Within HSE06 hybrid DFT, a (100)-oriented surface of cesium cobalt oxide (CsCo3O6) (space group C2/m) (t_film = 9.4 Å) is found to have a largest spin moment on one atom of 1.146 μB. A neutral Li vacancy in KNaLi2S2 (space group P4mm) (24-atom cell) was studied in r2SCAN meta-GGA, where its net spin moment of the cell equals 1 μB and its largest spin moment on one atom equals 0.222 μB. P substituting for Te (P_Te) (site 3 of 3) in zirconium telluride (Zr5Te6) (space group P-3m1) (site fraction 1/18) was studied in r2SCAN meta-GGA, where its substitution energy equals -0.1 eV. Within vdW-DF3-opt1, La5YAs6 (space group C2/m) (remark: doubtful: it includes the strain energy of another functional's geometry) is found to have a formation energy of -1.6 eV/atom. Zn substituting for Hf (Zn_Hf) in hafnium silicide (HfSi2) (space group C2/c) (site fraction 1/10) was studied in r2SCAN meta-GGA, where its lattice constant a equals 3.655 Å, its lattice constant b equals 14.75 Å, its lattice constant c equals 3.627 Å, its mean distance from the doped site to its 10 nearest neighbours equals 2.808 Å and its change in volume per atom equals 0.705 %. Zr substituting for Sc (Zr_Sc) in YScRhNi intermetallic (space group F-43m) (site fraction 1/8) was studied in HSE12s, where its density of states within about 0.4 eV of the Fermi level equals 0.510 states/eV per atom. Within HSE06 hybrid DFT, Au substituting for Mo in Mo2C (space group P-31m) (1 in 18) (remark: doubtful: the cell isn't fully relaxed) is found to have a substitution energy of 2.7 eV. Within HSE06 hybrid DFT, a (100) film of NbNiAs (about 9 Å thick, with Ge for the outermost As) is found to have a work function of 4.8 eV.